Computed values

formula, symmetry, case, functional, remark, net spin moment of the cell [μB], largest spin moment on one atom [μB]
BeZnI4, I222, "Cu_Zn, substituted fraction x = 1/8", r²SCAN, -, 1, 0.388
scheelite-type SrMoO4, I41/a, "Co substituting for Mo, 25% Co", PBEsol, -, 1, 0.495
powellite (calcium molybdate), -, "N_O, 6.25% N-doped", PBEsol, -, 1, 0.457
Al5P3AsSb, R3m, "Ge substituting for As, 1 in 4", mBJ, "doubtful: the moment doesn't fit the electron count, so bands are partly filled on this k-mesh", 0.554, 0.050
Pd2OCl2 (palladium(II) oxychloride), I4_1/amd, "v_Pd⁰, 30-atom host supercell", mTASK, -, 2.007, 0.354
Pb8S3Se3Te2, Pm, "v_Se⁰ (site 1 of 3), 32-atom host supercell", HSE06, -, 0.000, 0.000
wurtz-stannite copper zinc silicon sulfide, -, "Nb_Si, substituted fraction x = 1/4", PBEsol, -, 1, 0.555
BiN9, P-1, "C substituting for N (site 1 of 9), 1 in 36", mBEEF, -, 1, 0.392
Ca3CoMnO6, R-3c, "neutral Co vacancy, 44-atom cell", BEEF-vdW, -, 23, 2.743
MnNiF6, R-3, "Mn_Ni⁰, 32-atom host supercell", PBEsol, -, 23, 3.606
GaS (gallium(II) sulfide), R-3m, "Te_Ga, substituted fraction x = 1/14", LDA, -, 1, 0.411
fergusonite yttrium niobate, C2/c, "Br_O (4-fold site), substituted fraction x = 1/16", WC, -, 1, 0.508